## gas-phase reaction of PtCl2(CO) with H2 giving the oxidative-addition product PtH2Cl2(CO)
transition-state theory with Eckart tunneling on PBE0-D3(BJ)//ωB97X-D3(BJ) results
remark: the same calculation in ωB97M-V missed its lab check on rates; overstated, as the saddle lies below the reactants; may be far slower at low pressure
log10 of the rate constant in cm³ molecule⁻¹ s⁻¹ (100 °C, high-pressure limit): -11.5
log10 of the rate constant in cm³ molecule⁻¹ s⁻¹ (200 °C, high-pressure limit): -11.5
log10 of the rate constant in cm³ molecule⁻¹ s⁻¹ (300 °C, high-pressure limit): -11.4
log10 of the rate constant in cm³ molecule⁻¹ s⁻¹ (400 °C, high-pressure limit): -11.4

## gas-phase reaction MoO2Cl2 + H2O2 → MoO2(OOH)Cl + HCl
transition-state theory with Eckart tunneling on CCSD(T)//ωB97X-D3(BJ) results
remark: the same calculation in ωB97M-V missed its lab check on rates; its basis overbinds saddles with such heavy atoms, so the barrier is probably too low
log10 of the rate constant in cm³ molecule⁻¹ s⁻¹ (100 °C, high-pressure limit): -20.5
log10 of the rate constant in cm³ molecule⁻¹ s⁻¹ (200 °C, high-pressure limit): -19.2
log10 of the rate constant in cm³ molecule⁻¹ s⁻¹ (300 °C, high-pressure limit): -18.4
log10 of the rate constant in cm³ molecule⁻¹ s⁻¹ (400 °C, high-pressure limit): -17.8

## gas-phase reaction Rh(CH2CHCH2)3 + HI → Rh(CH2CHCH2)2I + CH3CHCH2
transition-state theory with Eckart tunneling on ωB97M-V//ωB97X-D3(BJ) results
remark: this method missed its lab check on rates
log10 of the rate constant in cm³ molecule⁻¹ s⁻¹ (100 °C, high-pressure limit): -18.3
log10 of the rate constant in cm³ molecule⁻¹ s⁻¹ (200 °C, high-pressure limit): -17.4
log10 of the rate constant in cm³ molecule⁻¹ s⁻¹ (300 °C, high-pressure limit): -16.8
log10 of the rate constant in cm³ molecule⁻¹ s⁻¹ (400 °C, high-pressure limit): -16.4

## the gas-phase reaction HfCl4 + SiH3OH → Hf(OSiH3)Cl3 + HCl, second reactant: a molecular model of a lone silanol, in its smallest model; surface modeled: silica
transition-state theory with Eckart tunneling on r2SCAN-D4//ωB97X-D3(BJ) results
remark: not checked against measurements
log10 of the rate constant in cm³ molecule⁻¹ s⁻¹ (100 °C, high-pressure limit): -12.8
log10 of the rate constant in cm³ molecule⁻¹ s⁻¹ (200 °C, high-pressure limit): -13.1
log10 of the rate constant in cm³ molecule⁻¹ s⁻¹ (300 °C, high-pressure limit): -13.3
log10 of the rate constant in cm³ molecule⁻¹ s⁻¹ (400 °C, high-pressure limit): -13.4